## cubic BAs (F4̄3m), Cr_B defect, neutral, 3 unpaired electrons
r²SCAN results
d_NN(Cr–As): 2.30 Å
chromium–arsenic separation for the 2nd through 4th closest neighboring arsenic atoms: 2.31 Å